How well do first-principles methods describe Eu2GeSe4 (P21/m)?

Density: calculated: r2SCAN+rVV10 6.1 g/cm³ | expt.: 5.77 g/cm³ (β, monoclinic, 673 K, calculated from X-ray cell)